formula	space group	case	theory	lattice constant a [Å]	lattice constant b [Å]	lattice constant c [Å]	density [g/cm³]	mean distance to the nearest neighbour [Å]	shortest distance from Ru to its first shell of neighbours [Å]
RuZrSr2O6	C2/m, #12	ε_[100] = +0.75%, uniaxial	GGA-PBEsol	9.843	5.634	5.702	5.999	2.097	1.974